Q: What does harmonic transition-state theory on rev-vdW-DF2 give for the reaction SiF* + H* → HF* + Si* on Ir(100) (remark: this method missed its lab check on barriers)?
A: The log10 of the forward rate coefficient in s⁻¹ per surface site at 200 °C, for unit coverages of the reactants is -10.8, the log10 of the forward rate coefficient in s⁻¹ per surface site at 300 °C, for unit coverages of the reactants is -6.6, the log10 of the forward rate coefficient in s⁻¹ per surface site at 400 °C, for unit coverages of the reactants is -3.7 and the lg(k_rev/s⁻¹) at 300 °C, site-normalised, unit coverages is 10.0.

Q: What does harmonic transition-state theory on rev-vdW-DF2 give for scission of surface-bound CC(O)CHC(O)O into surface-bound OC(O)CHCO and a carbon adatom on Rh(100) (remark: this method missed its lab check on barriers)?
A: The log10 k_fwd (s⁻¹) at 200 °C is 4.3, the log10 k_fwd (s⁻¹) at 300 °C is 5.9, the log10 k_fwd (s⁻¹) at 400 °C is 7.1 and the lg(k_rev/s⁻¹) at 300 °C, site-normalised, unit coverages is -2.5.

Q: What does harmonic transition-state theory on rev-vdW-DF2 give for the reaction Ru(cymene)(chd)* → Ru(cyclo[C(CH(CH2)(CH3))CHCHC(CH3)CHCH])(chd)* + H* on Ru(10-15) precovered with 5.9 CO per nm² (1.69 nm² cell, chd: 1,3-cyclohexadiene, cymene: p-cymene) (remark: this method missed its lab check on clean surfaces' barriers; an adsorbate's ring lies on the surface, and has nearly left its metal; may be too fast, as any rise to the separated fragments isn't counted)?
A: The log10 k_fwd (s⁻¹) at 200 °C is 5.7, the log10 k_fwd (s⁻¹) at 300 °C is 6.9 and the log10 k_fwd (s⁻¹) at 400 °C is 7.8.